Simulation summary

According to DFT (PBEsol), Li2MnTa3O8 in R3m has a volume of 11.3 Å^3/atom.
At the r2SCAN meta-GGA level, a sheet of Hf2Zr2Se3STe4 shows an electron affinity χ of 4.99 eV.
At the DFT (PBEsol) level, a neutral Ge vacancy defect (Vac_{Ge}) (site 2 of 7) in SnGe7Si4 in P3m1, #156 (36-site supercell) shows a mean outward NN displacement Δr around the defect of -0.450 Å and a maximum host-atom displacement of 0.509 Å.
At the DFT-LDA level, Co2NiSi6 (10-10) in P-3m1, #164 (6.5 Å thick film) (remark: doubtful: it includes the strain energy of another functional's geometry) shows a surface energy of 2.21 J/m2.
According to DFT (PBEsol), paracostibite cobalt antimony sulfide (001) (17.3 Å thick film) has a surface energy of 0.88 J/m2.
At the PW91 level, TeSe (110) in P4/mmm, #123 (11.5 Å thick film) (remark: doubtful: it includes the strain energy of another functional's geometry) shows a surface energy of 0.11 J/m2.
At the DFT (PBEsol) level, the neutral Ga self-interstitial (Ga_{i}) in Ga4PAs3 in Pmm2, #25 (32-site supercell) shows a maximum host-atom displacement of 0.186 Å.
According to PBE+D3(BJ), In2TeSe in R3m has a length of lattice vector a of 4.174 Å, a c of 25.36 Å, a density of 5.679 g/cm^3, a mean NN distance of 2.747 Å and an average interlayer distance d of 8.453 Å.
At the DFT (PBEsol) level, the (100) surface of Li2CaGeO4 in I-42m (5.1 Å film) shows an E_vac − E_VBM of 6.93 eV.
At the HSEsol level, InScAl2O6 in Cm shows a calculated bandgap of 5.15 eV.
At the DFT (PBE) level, GaAl2NAs2 in Imm2, #44 shows a volume of 18.7 Å^3/atom.
At the PBE+D3(BJ) level, ZrTiS2Se2 in P-3m1, #164 shows a length of lattice vector a of 3.545 Å and a c of 11.54 Å.